Task: estimate the r2SCAN result for AlBS3 [P6_3].
Answer: density 1.79 g/cm³, energy above competing phases 22 meV/atom and cohesive energy 4.58 eV/atom

Task: estimate the r2SCAN result for NbSn [P6/mmm].
Answer: formation energy -0.11 eV/atom

Task: estimate the HSE06 result for ordered Ga0.5Al0.5Te [R3m].
Answer: calculated least direct gap 1.90 eV

Task: estimate the r2SCAN result for Li4CuZnSi2 [I-42d].
Answer: formation energy -0.30 eV/atom

Q: What does r2SCAN give for Li3B3Te2O12 [Ia-3d]?
A: The bulk modulus is 177 GPa.

Q: What does r2SCAN give for the (012) surface of CuGaGeSiAs2P2 [P1]?
A: The surface energy is 0.88 J/m2.

Task: estimate the r2SCAN result for Cu2Si [P6_3/mmc].
Answer: density 7.00 g/cm³, energy above competing phases 190 meV/atom, cohesive energy 4.03 eV/atom and states at Fermi level 0.27 per eV per atom

Task: estimate the r2SCAN result for Cu2AuTaTe4 [P-42m] (temperature: 300).
Answer: lattice thermal conductivity in its best direction at 300 K by the Boltzmann equation in r2SCAN 2.84 W/(m K), mean lattice thermal conductivity with one isotope of each element at 300 K by the Boltzmann equation in r2SCAN 2.78 W/(m K), share of the heat-carrying phonons' scattering that is by four-phonon collisions at 300 K by the Boltzmann equation in r2SCAN 9.4 %, free path beyond which half of the heat is carried at 300 K by the Boltzmann equation in r2SCAN 103.2 nm, lattice thermal conductivity along a at 300 K by the Boltzmann equation in r2SCAN 2.84 W/(m K) and lattice thermal conductivity along b at 300 K by the Boltzmann equation in r2SCAN 2.84 W/(m K)

Q: What does HSE06 give for TlScSe2 [P6_3/mmc]?
A: The net magnetic moment is 0.00 μB/atom.

Task: estimate the r²SCAN+U result for Cu3In2GaO6 [C2/m].
Answer: calculated band gap 1.08 eV

Task: estimate the r2SCAN result for ordered Mg0.75Zn0.25O2 [R-3] (temperature: 300).
Answer: lattice thermal conductivity in its best direction at 300 K by the Boltzmann equation in r2SCAN 15.37 W/(m K), mean lattice thermal conductivity with one isotope of each element at 300 K by the Boltzmann equation in r2SCAN 15.56 W/(m K), share of the heat-carrying phonons' scattering that is by four-phonon collisions at 300 K by the Boltzmann equation in r2SCAN 5.0 %, free path beyond which half of the heat is carried at 300 K by the Boltzmann equation in r2SCAN 36.0 nm, lattice thermal conductivity along a at 300 K by the Boltzmann equation in r2SCAN 14.82 W/(m K) and lattice thermal conductivity along b at 300 K by the Boltzmann equation in r2SCAN 14.82 W/(m K)

Q: What does r²SCAN+rVV10 give for Ba3MgTe2S3 (1 0 0) [Imm2]?
A: The surface energy is 0.52 J/m2.